DFT results

When AlAsO3 (aluminum arsenite) in P-31m is calculated with r2SCAN+rVV10, the net magnetic moment μ is 0.00 μB/atom. We ran r2SCAN on Ag3VO4 (silver orthovanadate) in P-43n and found that its net magnetic moment μ is 0.00 μB/atom. We ran r2SCAN on MgAlO(PO4) in C2/c and found that its net magnetic moment μ is 0.00 μB/atom. We ran r2SCAN+rVV10 on Fe2VO5 in C2/m and found that its net magnetic moment μ is 0.05 μB/atom. When Be2LiNaN2 in P-1 is calculated with r2SCAN+rVV10, the net magnetic moment μ is 0.00 μB/atom. When beta-lithium metatitanate in C2/c is calculated with r2SCAN+U, the net magnetic moment μ is 0.00 μB/atom. When Cd3AgPd2 in P4/mmm is calculated with r2SCAN, the net magnetic moment μ is 0.00 μB/atom. When Nb4TaSiB2 in I4/mcm is calculated with r2SCAN, the net magnetic moment μ is 0.00 μB/atom. We ran r2SCAN on CoNbH3 in Cmcm and found that its net magnetic moment μ is 0.00 μB/atom. When V2NbFeO8 in Cmmm is calculated with r2SCAN+U, the net magnetic moment μ is 0.00 μB/atom. When half-Heusler PbAuY is calculated with PBE, the net magnetic moment μ is 0.00 μB/atom. When Rh3Pa3Sb4 in I-43d is calculated with r2SCAN+rVV10, the net magnetic moment μ is 0.00 μB/atom. When MnO2H in C2/m is calculated with r2SCAN, the net magnetic moment μ is 0.00 μB/atom. We ran r2SCAN on Cs2SnGeI6 in Fm-3m and found that its net magnetic moment μ is 0.00 μB/atom. When La4C2TeCl2 in P-3m1 is calculated with r2SCAN+D4, the net magnetic moment μ is 0.00 μB/atom. When MnBaSb2 in Imm2 is calculated with r2SCAN+rVV10, the net magnetic moment μ is 0.00 μB/atom.